Q: What does r2SCAN give for an O atom (bonded to 1 In and 3 Zn; 3.26 Å from the defect) at an O vacancy holding one H (charge -1; as H on metal; the missing O was bonded to 1 In, 1 Ga and 2 Zn; nearest metals In at 1.7 Å, In at 2.1 Å, Zn at 2.2 Å, Ga at 2.7 Å and Zn at 3.2 Å) in amorphous oxide with a metal composition of In:Ga:Zn = 1:1:2 (remark: not checked against measurements; a learned potential made the glass; metals trap two of the electrons, and in HSE06 such forms are almost never as stable as charge +1; includes a lasting rearrangement of the glass; without the cell's charged background, about 0.2 eV higher per unit of positive charge; with the core hole its sign may differ)?
A: The O 1s XPS binding energy shift (initial-state approximation) referenced to the mean of all O sites in the defect-free film is -0.05 eV and the initial-state O 1s core-level binding energy shift relative to the same atom in the defect-free structure is 0.09 eV.

Task: estimate the r2SCAN result for an O atom (bonded to 1 In, 1 Ga and 1 Zn; 3.85 Å from the defect) at an O vacancy holding two H (charge 0; as two H on metals; the missing O was bonded to 2 In and 1 Ga; nearest metals Ga at 1.8 Å, In at 2.1 Å, Zn at 3.0 Å, In at 3.2 Å and Zn at 3.4 Å) in amorphous oxide with a metal composition of In:Ga:Zn = 5:1:6 (remark: not checked against measurements; a learned potential made the glass; includes a lasting rearrangement of the glass; with the core hole its sign may differ).
Answer: O 1s XPS binding energy shift (initial-state approximation) referenced to the mean of all O sites in the defect-free film -0.41 eV and initial-state O 1s core-level binding energy shift relative to the same atom in the defect-free structure -0.33 eV

Q: What does r2SCAN give for an O atom (bonded to 3 In and 1 Ga; 3.93 Å from the defect) at interstitial H (charge +1; as a hydroxyl; nearest metals In at 2.6 Å, In at 2.6 Å, Ga at 2.8 Å, In at 2.8 Å and In at 3.2 Å) in a-In-Ga-O (cation ratio In:Ga = 3:1) (remark: not checked against measurements; a learned potential made the glass; includes a lasting rearrangement of the glass; without the cell's charged background, about 0.2 eV higher per unit of positive charge; with the core hole its sign may differ)?
A: The O 1s XPS binding energy shift (initial-state approximation) referenced to the mean of all O sites in the defect-free film is 0.07 eV and the initial-state O 1s core-level binding energy shift relative to the same atom in the defect-free structure is 0.14 eV.

Q: What does r2SCAN give for an O atom (bonded to 1 In, 1 Ga and 1 Zn; 3.19 Å from the defect) at an O vacancy (charge 0; the missing O was bonded to 2 Ga and 1 Zn; nearest metals Ga at 1.5 Å, Ga at 1.8 Å, Zn at 2.7 Å, Ga at 3.4 Å and Zn at 3.5 Å) in amorphous oxide with a metal composition of In:Ga:Zn = 1:3:2 (remark: not checked against measurements; a learned potential made the glass; with the core hole its sign may differ)?
A: The O 1s XPS binding energy shift (initial-state approximation) referenced to the mean of all O sites in the defect-free film is -0.04 eV and the initial-state O 1s core-level binding energy shift relative to the same atom in the defect-free structure is 0.09 eV.

Task: estimate the r2SCAN result for an O atom (bonded to 3 In and 1 Zn; 2.91 Å from the defect) at interstitial H (charge +1; as a hydroxyl; nearest metals In at 2.6 Å, In at 2.6 Å, Ga at 2.7 Å, In at 3.1 Å and Zn at 3.2 Å) in amorphous In-Ga-Zn oxide (In:Ga:Zn = 10:1:1) (remark: not checked against measurements; a learned potential made the glass; without the cell's charged background, about 0.2 eV higher per unit of positive charge; with the core hole its sign may differ).
Answer: O 1s XPS binding energy shift (initial-state approximation) referenced to the mean of all O sites in the defect-free film 0.49 eV and initial-state O 1s core-level binding energy shift relative to the same atom in the defect-free structure -0.04 eV

Task: estimate the r2SCAN result for an O atom (of a hydroxyl; neighbours Ga at 1.83 Å (which has 4 O), Zn at 1.97 Å (4 O); H at 1.003 Å; 1.0 Å from the defect) at interstitial H (charge -1; as a hydroxyl; nearest metals Zn at 2.4 Å, Ga at 2.5 Å, Ga at 2.5 Å, In at 2.7 Å and Zn at 3.2 Å) in amorphous InGaZnO4 (remark: not checked against measurements; a learned potential made the glass; metals trap two of the electrons, and in HSE06 such forms are almost never as stable as charge +1; includes a lasting rearrangement of the glass; without the cell's charged background, about 0.2 eV higher per unit of positive charge; with the core hole its sign may differ).
Answer: O 1s XPS binding energy shift (initial-state approximation) referenced to the mean of all O sites in the defect-free film 0.28 eV and initial-state O 1s core-level binding energy shift relative to the same atom in the defect-free structure -0.12 eV

Q: What does r2SCAN give for an O atom (bonded to 3 In and 1 Zn; 1.74 Å from the defect) at interstitial H (charge -1; as a hydroxyl; nearest metals In at 2.6 Å, In at 2.6 Å, Zn at 2.7 Å, In at 2.7 Å and In at 2.9 Å) in a-In-Zn-O (cation ratio In:Zn = 1:1) (remark: not checked against measurements; a learned potential made the glass; it may ionize in a larger cell; metals trap two of the electrons, and in HSE06 such forms are almost never as stable as charge +1; without the cell's charged background, about 0.2 eV higher per unit of positive charge; with the core hole its sign may differ)?
A: The O 1s XPS binding energy shift (initial-state approximation) referenced to the mean of all O sites in the defect-free film is 0.09 eV and the initial-state O 1s core-level binding energy shift relative to the same atom in the defect-free structure is 0.10 eV.

Q: What does r2SCAN give for an O atom (neighbours Ga at 1.96 Å (which has 5 O), Ga at 2.02 Å (5 O), In at 2.14 Å (5 O), Ga at 2.24 Å (6 O)) in a-In-Ga-O (cation ratio In:Ga = 1:2) (pristine structure from quench run 1) (remark: not checked against measurements; a learned potential made the glass)?
A: The O 1s XPS binding energy shift (initial-state approximation) referenced to the mean of all O sites in the defect-free film is 0.58 eV.